a free-standing (100) film of 8 cation layers cut from tetragonal (P42/nmc) HfO2 (indexed on a 3.6 × 3.6 × 5.2 Å cell, with 1 HF taken up on each face per 37 Å² cell) was studied in r²SCAN+rVV10 (remark: not checked against measurements; it may have no barrier to the lower form; only metastable), where its mean bond length of F bound to 1 cation (at the surface) equals 1.93 Å, its mean Bader charge of F bound to 1 cation (at the surface) equals -0.72 e, its mean bond length of O bound to 3 cations (at the surface) equals 2.09 Å, its mean Bader charge of O bound to 3 cations (at the surface) equals -1.30 e, its mean bond length of OH bound to 2 cations (at the surface) equals 2.21 Å and its mean Bader charge of OH bound to 2 cations (at the surface) equals -0.69 e.